First-principles data

- Ni2TiHf2 (space group P4/mbm, tetragonal): DFT (r2SCAN) volume 16 Å3/atom